DFT results

Formula  System  Theory  Remark  BE(Ga 2p3/2) relative to E_vac of the surface prior to adsorption (single-line experimental calibration) [eV]
hydroxylated (010) surface of β-Ga₂O₃ with OH densities of 5.8 nm⁻² (terminal) and 5.8 nm⁻² (bridging)  surface Ga atom (bonded to 5 O, and to F of the adsorbate; 1.9 Å below the adsorbate-free surface's top heavy atom; Ga-O 1.88 to 2.12 Å, Ga-adsorbate F 2.06 Å) beside intact adsorbed MoF6, coverage 0.73 per nm²  HSE06 ΔSCF on r2SCAN+rVV10 geometries  its lab check passed, but had no case like this; its calibration, in a metal, may not carry over; at best metastable, as a reacted form is lower; a bond of the surface opens  1123.27